{"compound": "O-vacancy defect near the SiO₂/Si₀.₂₅Ge₀.₇₅(001) interface, Si₀.₂₅Ge₀.₇₅ strain-free", "system": "4.0 Å deep in the a-SiO₂ layer measured from interface 1, bonded to 2 Si", "method": "HSE06", "remark": "one site in one model; one charge is only metastable; this method missed its lab check", "ε(+1/0) − E_VBM, Si₀.₂₅Ge₀.₇₅ [eV]": -2.80, "(+1/0) charge transition level below the CBM of Si₀.₂₅Ge₀.₇₅ [eV]": 3.63, "(+1/0) charge transition level above the a-SiO₂ VBM [eV]": 1.55, "separation between the amorphous SiO₂ conduction-band edge and the +1/0 trap level, EC − Et [eV]": 5.92}